First-principles data

Ag(111) on Pd-ended PdCoO2(0001) (delafossite structure) | r²SCAN+rVV10 | work of separation: 3.26 J m⁻² | adhesion work (no more than twice the surface energy of the metal): 2.48 J m⁻² | contact angle θ: 0 degrees | interface distance d_int: 2.37 angstrom
tetragonal ZnGa2S4(100)/wurtzite-derived Zn2PN3(100) interface | r²SCAN+rVV10 | work of separation: 0.41 J m⁻² | closest atomic contact across the interface: 2.46 angstrom | interfacial dipole shift: -0.75 eV
orthorhombic Pd3S(001)/orthorhombic Au2O3(110) interface | r²SCAN+rVV10 (remark: this method failed a lab check: work of separation) | work of separation: 2.26 J m⁻²
cubic Li2S(111)/rhombohedral AlF3(01-12) interface | r²SCAN+rVV10 | work of separation: 0.30 J m⁻² | closest atomic contact across the interface: 1.85 angstrom | interfacial dipole shift: 0.05 eV